DFT results

Task: estimate the collision-limit rate theory on r2SCAN-D4//ωB97X-D3(BJ) (ωB97X-V for some structures) result for the gas-phase protolysis Ni(acac)2 + N2H4 → Ni(NH2NH)(acac) + Hacac (Hacac: acetylacetone (enol), acac: acetylacetonate) (remark: the same calculation in ωB97M-V missed its lab check on rates; no saddle was found, and the real rate may be far lower; a ground state's spin is unsure; needs a change of spin, so may be far slower).
Answer: common logarithm of an upper bound on the second-order rate constant in cm³/molecule/s (100 °C, triplet reaction path, infinite-pressure limit) -15.7, common logarithm of an upper bound on the second-order rate constant in cm³/molecule/s (200 °C, triplet reaction path, infinite-pressure limit) -14.3, common logarithm of an upper bound on the second-order rate constant in cm³/molecule/s (300 °C, triplet reaction path, infinite-pressure limit) -13.4 and common logarithm of an upper bound on the second-order rate constant in cm³/molecule/s (400 °C, triplet reaction path, infinite-pressure limit) -12.7

Q: What does RPBE//rev-vdW-DF2 give for NH2NH on Mo(110) at an initial Cp coverage of 1.7 nm⁻² (A = 1.75 nm²) (remark: the same calculation in rev-vdW-DF2 missed its lab check on clean surfaces)?
A: The formation energy ΔE_f with respect to gaseous NH3 and H2 is 0.92 eV.

Q: What does HSE06 hybrid DFT give for a freestanding 2H-phase WS2 monolayer with one S atom replaced by N under 4% in-plane biaxial tension (remark: such sites, shapes and spins missed their lab check)?
A: The total spin magnetization for charge state -1 is 0.0 μ_B, the distance from N to the nearest W atom, charge state q = -1 is 2.03 Å and the Bader charge of N for the defect in charge state -1 is -1.32 e.

Q: What does r2SCAN meta-GGA give for an O atom (neighbours Ga at 1.89 Å (which has 4 O), Ga at 1.94 Å (4 O), In at 2.39 Å (6 O); 3.24 Å from the defect) at an O vacancy (charge 0; the missing O was bonded to 1 In and 2 Ga; nearest metals In at 1.7 Å, Ga at 1.8 Å, Ga at 2.5 Å, Ga at 3.3 Å and In at 3.4 Å) in amorphous In-Ga oxide (In:Ga = 2:1) (remark: not checked against measurements; a learned potential made the glass; includes a lasting rearrangement of the glass; with the core hole its sign may differ)?
A: The O 1s XPS binding energy shift (initial-state approximation) referenced to the mean of all O sites in the defect-free film is 0.68 eV and the initial-state ΔBE(O 1s) vs. the same atom without the defect is 0.86 eV.

Q: What does r2SCAN+rVV10 give for the reaction Si-O + HF → Si-F + H-O of one molecule with one Si-O bond in a-SiO2 (breaking one 1.62 Å bond, chosen for its low saddle-point energy, between an attacked Si with 4 O ligands and a leaving O linking 2 Si at an angle of 128°) (remark: a learned potential made the glass; the highest of 2 saddles)?
A: The ΔE_ZPE at the TS (vs. free gas + empty glass) is -0.01 eV.

Q: What does r2SCAN meta-GGA give for an added Na atom in organosilicate glass (SiCOH), methyl-to-silicon ratio 2:3 (charge state +1, E_F at midgap, averaged over the lowest-energy site of each cell) (remark: not checked against measurements; the glass is a bond-switching model)?
A: The formation energy in the Na-rich limit (bulk Na reference) is -1.38 eV and the solution energy relative to a free Na atom is -2.46 eV.

Task: estimate the HSE06 hybrid DFT result for complex of one oxygen vacancy and 2 hydrogen atoms near the a-HfO2/a-InGaZn4O7 interface (in the amorphous HfO2, 1.8 Å away from interface 1) (remark: one site in one model; the defect moves or rebonds away from this site; a lower structure may be missing; the passivant doesn't stay bonded at the defect; not checked against measurements).
Answer: binding energy of 2 H atoms relative to separate interstitials 4.7 Å into amorphous HfO2 (positive if bound), Fermi level at the amorphous InGaZn4O7 valence-band edge -2.24 eV, binding energy (positive if bound) relative to 2 separate atoms of interstitial H 4.7 Å into the amorphous HfO2, Fermi level at mid-gap of amorphous InGaZn4O7 -2.24 eV and E_b (positive = bound) vs. 2 isolated interstitial H atoms 4.7 Å into a-HfO2, E_F at the CBM of a-InGaZn4O7 -2.24 eV

Q: What does transition-state theory with Eckart tunneling on PW6B95-D3(BJ)//ωB97X-D3(BJ) give for the gas-phase ligand exchange Ni(CH2CHCH2)Cp + AlH3 → NiH(CH2CHCH2) + AlH2Cp (remark: not checked against measurements; in ωB97M-V at 300 °C it's limited by the products' separation, so only an upper bound; overstated, as the saddle lies below the reactants)?
A: The log10 k at 100 °C (high-pressure limit, k in cm³ molecule⁻¹ s⁻¹) is -22.6, the log10 k at 200 °C (high-pressure limit, k in cm³ molecule⁻¹ s⁻¹) is -19.3, the log10 k at 300 °C (high-pressure limit, k in cm³ molecule⁻¹ s⁻¹) is -17.1 and the log10 k at 400 °C (high-pressure limit, k in cm³ molecule⁻¹ s⁻¹) is -15.6.

Q: What does r2SCAN + SOC give for YRu4Sn6 [I-42m, no. 121] (r2SCAN lattice parameters and atomic positions)?
A: The Sharvin conductance per unit area through the (001) plane is 0.201 ×10¹⁵ S/m², the Sharvin conductance per unit area through the (100) plane is 0.177 ×10¹⁵ S/m², the Sharvin conductance per unit area through the (110) plane is 0.171 ×10¹⁵ S/m², the Sharvin conductance per unit area through the (101) plane is 0.190 ×10¹⁵ S/m² and the Sharvin conductance per unit area through the (111) plane is 0.183 ×10¹⁵ S/m².

Task: estimate the r2SCAN meta-GGA result for a Zn atom (bonded to 4 O; 3.72 Å from the defect) at interstitial H (charge -1; as a hydroxyl; nearest metals Zn at 2.4 Å, Zn at 2.4 Å, Zn at 2.6 Å, Zn at 2.6 Å and Zn at 2.7 Å) in amorphous Ga-Zn oxide (Ga:Zn = 1:5) (remark: such values missed their lab check; a learned potential made the glass; metals trap two of the electrons, and in HSE06 such forms are almost never as stable as charge +1; includes a lasting rearrangement of the glass).
Answer: nuclear quadrupole coupling constant C_Q of ⁶⁷Zn -12.9 MHz and asymmetry parameter η of the electric field gradient tensor 0.61

Task: estimate the HSE06-D3(BJ)//r2SCAN+rVV10 result for the reaction [C2H3O2]* + Ru(tmm)(CO)3 → [C2H3O2]Ru(tmm)(CO)2* + CO (Ru(tmm)(CO)3 = tricarbonyl(trimethylenemethane)ruthenium) at a full inhibitor layer of acetic acid (bound by AcOH + OH* → C2H3O2* + H2O; 5.6 per nm²) on Cu2O(100) model of the Cu native oxide, with 5.6 bridging OH sites per nm² (supercell area of 1.43 nm²) (remark: not checked against measurements; an unconfirmed saddle).
Answer: transition-state energy relative to the separated reactants 1.28 eV and activation barrier from the adsorbed state 1.72 eV

Task: estimate the CCSD(T)//ωB97X-D3(BJ) result for dissociative electron capture by gaseous SbO(OH)2 to form the SbO(OH)⁻ anion and neutral OH (remark: not checked against measurements).
Answer: thermochemical threshold at 0 K 0.50 eV

Q: What does transition-state theory on r2SCAN+rVV10 (no better than guessing on published processes) give for the initial uptake of bis(ethylcyclopentadienyl)ruthenium after the inhibitor butylphosphonic acid (100 Pa; a layer with a one-molecule gap in each cell wherever it stays, which leaves SiOCH with none) on model Cu native oxide (Cu2O(100), [μ-OH] = 5.6 nm⁻²) vs. model SiOCH (methylated a-SiO2, [Si-CH3] = 2.8 nm⁻², [OH] = 1.4 nm⁻²) (precursor pressure of 10 Pa) (remark: this method missed its lab check on sticking probabilities; first steps on ideal surfaces, not a film's selectivity; one patch of a glass that a learned potential made; the slab may have a lower form; this approach missed its lab check on selectivity; uptake on SiOCH may be too high; uptake on oxidised Cu is rough)?
A: The log₁₀(r(oxidised Cu)/r(SiOCH)), T = 250 °C is -11.8 and the log₁₀(r(oxidised Cu)/r(SiOCH)), T = 350 °C is -10.6.

Task: estimate the B2GP-PLYP-D3(BJ)//ωB97X-D3(BJ) result for the loss of NH2 from RhF2(NH2) to give RhF2 in the gas phase (remark: not checked against measurements; a ground state's spin is unsure).
Answer: bond strength (BDE, 0 K) 1.84 eV

Q: What does RPBE ΔSCF on r2SCAN+rVV10 geometries give for a C atom (bonded to 2 H, C and S) of intact adsorbed EtSH on bare Ir(111) (coverage 0.98 per nm²) (remark: its lab check passed, but had no case like this)?
A: The C 1s XPS peak position on a Fermi-referenced binding-energy scale calibrated with one measured line is 284.90 eV.

Task: estimate the HSE06 on r2SCAN geometries result for a Ga atom (neighbours O at 1.86, 1.87 and 1.93 Å; nearest metal Ga at 3.04 Å; 1.7 Å from the defect) with the most spin in its sphere at an O vacancy (charge +1; the missing O was bonded to 1 In and 2 Ga; nearest metals Ga at 1.7 Å, In at 2.1 Å, Ga at 2.6 Å, Ga at 2.6 Å and Ga at 3.4 Å) in amorphous In-Ga-Zn oxide (In:Ga:Zn = 2:3:1) (remark: not checked against measurements; a learned potential made the glass; this method's Ga and In couplings were 30 to 70% too small in two measured radicals; the isotropic part lacks core polarization; this form is never the stable one in HSE06).
Answer: a_iso for ⁶⁹Ga 2575 MHz, ⁶⁹Ga hyperfine tensor eigenvalue closest to zero 2501 MHz, principal ⁶⁹Ga HFCC (middle in magnitude) 2504 MHz and gallium-69 principal hyperfine parameter A of largest magnitude 2719 MHz